Ca1 O8 Pt3 Sr1 (R3m) by LDA → direction-averaged hole mass m_h (harmonic mean) 2.544 m_0
Ge1 O4 Si1 (I-4m2), using the SnSiO₄ cell parameters by mBJ → electron effective mass 0.34 m_0
Al1 In1 O3 (R32) by LDA (VWN) → calculated smallest valence-to-conduction band gap at the same k-point 2.828 eV
TaNb3P4 (Pmm2) by PET-MAD-S 1.6 (machine-learned potential) → Hill-averaged shear modulus G_H 98.74 GPa, E_VRH 248.1 GPa
Hf2 O8 Ti1 V1 (C2/m), biaxially strained by -2.4% in the (001) plane by PBEsol → maximum local spin moment 0.937 μB, direction-averaged in-plane stress σ_ip (positive for tension) -6.831 GPa
Cd1 Pb1 S3 Sn1 (I4mm) by r2SCAN → mean density of states in a window of roughly ±0.2 eV centred on E_F 0.030 states/eV per atom
Pb1 Se5 Sn4 (I4/mmm), biaxially strained by +2.4% in the (001) plane by PBEsol (remark: doubtful) → strain-induced change in total energy 13.28 meV/atom
Mo1 S4 V1, nanosheet, uniaxial strain of +2% in the sheet plane, transverse to the shortest primitive vector by MACE-MPA-0 (machine-learned potential) → strain-induced change in total energy 4.011 meV/atom, uniaxial stress as force per unit width (positive for tension) 2.182 N/m
Al1 Ga2 N4 Sc1 (Pm) by PET-MAD-S 1.6 (machine-learned potential) → lowest optical phonon frequency at Γ (imaginary shown as negative) 137.1 cm-1
ilmenite (TiFeO₃), +3% (0001) biaxial strain, out-of-plane dimension fixed by PBE → magnetization M 0.80 μ_B/atom
Ge5 Si9 (C2), +1.6% (001) biaxial strain, out-of-plane dimension fixed by GFN1-xTB (tight binding) → electron effective mass 0.36 m_0
Al2 As2 Ga1 P1 (P3m1), biaxially strained by -3.6% in the (0001) plane by PBEsol → calculated smallest valence-to-conduction band gap at the same k-point 1.481 eV
Co3 Fe1 Mn1 Ni3 (P4mm), +1% uniaxial strain parallel to [110] by PBEsol → lattice parameter along the a axis 3.503 Å, c 6.917 Å, density 9.073 g/cm^3, nearest-neighbor distance averaged over all atoms 2.446 Å, shortest bond length from Ni to its first coordination sphere 2.450 Å, maximum first-shell Ni–neighbour separation r_max 2.488 Å
Cu3 Fe1 Si4 (R3) by PBE → mean atomic volume 12.5 Å³ per atom
SnCdZnO3 (P3m1) by SevenNet-l3i5 (machine-learned potential) → formation enthalpy -1.07 eV/atom
Ba2 Li2 Mg2 O5 (P-3m1) by PBE → formation enthalpy -2.13 eV/atom